First-principles data

Measurements on BaS (cubic, Fm-3m) find an ionisation energy of 4.9 eV (298 K, photoelectric threshold). The (110) surface of rock-salt BaS (space group Fm-3m) (13.7 Å film) was studied in PBE, where its ionisation energy equals 3.8 eV.
a Se2 Te3 Zn5(11-20) slab (space group R3m) (6.3 Å thick layer) was studied in PBEsol, where its ionisation energy equals 5.4 eV.
an As2 Ga2 In1 P1(11-20) slab (space group P3m1) (4.0 Å thick layer) was studied in PW91, where its ionisation energy equals 5.4 eV.
Within vdW-DF2, a two-dimensional crystal of Ga2 Se1 Te1 (space group R3m) (4 monolayers) (remark: doubtful) is found to have an ionisation energy of 4.1 eV.
A two-dimensional crystal of S4 Sn1 Zr1 (space group P2/m) (3 monolayers) was studied in HSE06, where its ionisation energy equals 7.2 eV.
Within HSE06@PBE, a two-dimensional crystal of S1 Se1 Si1 (space group P3m1) (3 monolayers) (remark: doubtful) is found to have an ionisation energy of 6.5 eV.
Within HSE06@PBE, a Mg1 O4 Zn3(11-20) slab (space group P3m1) (4.9 Å thick layer) is found to have an ionisation energy of 7.3 eV.
A two-dimensional crystal of InS (indium monosulfide) was studied in r²SCAN, where its ionisation energy equals 6.6 eV.
Within PBE, a CuPt-ordered GaAlAs2(11-20) slab (space group R3m) (4.1 Å thick layer) is found to have an ionisation energy of 5.4 eV.
an Al4 Ga1 Sb5(100) slab (space group Imm2) (8.7 Å thick layer) was studied in PBE, where its ionisation energy equals 4.7 eV.
Within PBEsol, an Al1 As1 In2 Sb2(11-20) slab (space group P3m1) (9.0 Å thick layer) is found to have an ionisation energy of 4.7 eV.
A two-dimensional crystal of Cl2 Hf4 P2 S1 Se3 was studied in PBE (remark: doubtful), where its ionisation energy equals 5.3 eV.